First-principles data

With r2SCAN meta-GGA, we obtain for the (101) facet of Zr<sub>4</sub>ZnGa (P4/mcc) (8.2 Å thick) an E<sub>vac</sub> − E<sub>F</sub> of 3.56 eV.

Calculations on the (100) facet of Mn<sub>2</sub>AlSi (I4/mmm) (3.7 Å thick) with SOGGA yield an E<sub>vac</sub> − E<sub>F</sub> of 4.45 eV.

With GGA-PBEsol, we obtain for the (100) facet of SnGeSSe (Pmmn) (9.9 Å thick) (remark: doubtful) an E<sub>vac</sub> − E<sub>F</sub> of 4.22 eV.

Calculations on the (11-20) facet of Ti<sub>2</sub>RhN (R-3m) (7.3 Å thick) with HSE06 hybrid DFT yield an E<sub>vac</sub> − E<sub>F</sub> of 3.45 eV.

Calculations on the (10-10) surface of CaScSe2 (R-3m) (4.5 Å film) with SOGGA yield an E<sub>vac</sub> − E<sub>F</sub> of 3.02 eV.

Calculations on the (110) surface of Ti2CrIr (Fm-3m) (8.6 Å film) with GGA-PBEsol yield an E<sub>vac</sub> − E<sub>F</sub> of 4.61 eV.

Calculations on the (100) surface of CuTiGe (I4/mmm) (10.8 Å film) with HSE06 hybrid DFT yield an E<sub>vac</sub> − E<sub>F</sub> of 4.38 eV.

With GGA-PBEsol, we obtain for the (100) facet of Fe<sub>2</sub>Co<sub>3</sub>Ni<sub>2</sub> (C2/m) (11.5 Å thick) an E<sub>vac</sub> − E<sub>F</sub> of 4.28 eV.

Calculations on the (110) surface of tetragonal Zr2Pt2AlBi intermetallic (No. 122) (6.7 Å film) with r2SCAN meta-GGA yield an E<sub>vac</sub> − E<sub>F</sub> of 3.99 eV.

With HISS, we obtain for the (101) facet of Pd<sub>3</sub>Al (I4/mcm) (4.4 Å thick) an E<sub>vac</sub> − E<sub>F</sub> of 4.98 eV.

With r2SCAN+SOC, we obtain for the (100) facet of RhAl<sub>8</sub> (I4/mmm) (8.4 Å thick) an E<sub>vac</sub> − E<sub>F</sub> of 4.00 eV.

With HSE06 hybrid DFT, we obtain for a (100) film of Zr<sub>2</sub>Ge (≈8 Å thick, Ge → Si substitution at the outermost Ge sites) an E<sub>vac</sub> − E<sub>F</sub> of 3.46 eV.

With GGA-PBEsol, we obtain for the (110) surface of CoV (Pm-3m) (12.1 Å film) an E<sub>vac</sub> − E<sub>F</sub> of 4.63 eV.

Calculations on a sheet of TaPtSe<sub>3</sub>Te (Cm) (1-layer-thick film) with r2SCAN+D3(BJ) (remark: doubtful) yield an E<sub>vac</sub> − E<sub>F</sub> of 4.35 eV.

Calculations on the (001) facet of Mg<sub>5</sub>Ga<sub>2</sub> (C2/c) (4.5 Å thick) with GGA-PBEsol yield an E<sub>vac</sub> − E<sub>F</sub> of 3.66 eV.

Calculations on the (100) facet of BaRuZnP (P4/nmm) (5.9 Å thick) with r2SCAN+SOC yield an E<sub>vac</sub> − E<sub>F</sub> of 3.16 eV.

Calculations on the (111) facet of VRu<sub>3</sub> (Pm-3m) (13.0 Å thick) with HSE06 hybrid DFT yield an E<sub>vac</sub> − E<sub>F</sub> of 4.72 eV.

Calculations on the (110) facet of CaLaNiCu (Amm2) (8.5 Å thick) with optPBE-vdW yield an E<sub>vac</sub> − E<sub>F</sub> of 3.15 eV.

With PBEsol+U+SOC, we obtain for the (11-20) facet of TbGa<sub>2</sub> (P6/mmm) (8.4 Å thick) an E<sub>vac</sub> − E<sub>F</sub> of 4.32 eV.

Calculations on the (110) facet of Pd<sub>4</sub>AuSn (C2/m) (14.2 Å thick) with r2SCAN-L yield an E<sub>vac</sub> − E<sub>F</sub> of 4.63 eV.

With r2SCAN meta-GGA, we obtain for the (110) facet of Sr<sub>2</sub>AgZn (P4/mmm) (5.4 Å thick) an E<sub>vac</sub> − E<sub>F</sub> of 2.56 eV.

With GGA-PBEsol, we obtain for the (001) facet of NbCo<sub>3</sub> (Pmmn) (9.0 Å thick) an E<sub>vac</sub> − E<sub>F</sub> of 4.23 eV.

With DFT-LDA, we obtain for the (001) facet of SrPd<sub>4</sub>Si<sub>2</sub> (P4<sub>2</sub>/mnm) (9.4 Å thick) an E<sub>vac</sub> − E<sub>F</sub> of 4.00 eV.

Calculations on the (110) surface of MnRuNiAl (F-43m) (6.2 Å film) with GGA-PBEsol yield an E<sub>vac</sub> − E<sub>F</sub> of 4.72 eV.

With GGA-PBEsol, we obtain for the (100) surface of RhPt8Pd2 (C2/m) (20.3 Å film) an E<sub>vac</sub> − E<sub>F</sub> of 5.12 eV.

With GGA-PBEsol, we obtain for the (100) facet of TaRuCo<sub>2</sub> (I4/mmm) (3.7 Å thick) an E<sub>vac</sub> − E<sub>F</sub> of 4.39 eV.

Calculations on a sheet of TiSnSSe<sub>3</sub> (Cm) (1-layer-thick film) with HSE06+D3(BJ) (remark: doubtful) yield an E<sub>vac</sub> − E<sub>F</sub> of 6.03 eV.

Calculations on the (10-11) surface of Hf3N2 (R-3c) (4.6 Å film) with r2SCAN meta-GGA yield an E<sub>vac</sub> − E<sub>F</sub> of 3.08 eV.

Calculations on the (100) facet of HfIrGe (Pnma) (12.9 Å thick) with HSEsol yield an E<sub>vac</sub> − E<sub>F</sub> of 3.23 eV.

Calculations on the (110) facet of MgY<sub>2</sub>Au (P4/mmm) (12.9 Å thick) with AM05 yield an E<sub>vac</sub> − E<sub>F</sub> of 2.80 eV.

Calculations on the (11-20) facet of CoNi<sub>2</sub>Zn (R-3m) (3.8 Å thick) with HSE06 hybrid DFT (remark: doubtful: the run may have ended in a false, metastable or unconverged electronic or spin state) yield an E<sub>vac</sub> − E<sub>F</sub> of 3.85 eV.

With r2SCAN+rVV10, we obtain for the (110) surface of Ti13Ni2 (P-1) (8.3 Å film) an E<sub>vac</sub> − E<sub>F</sub> of 3.70 eV.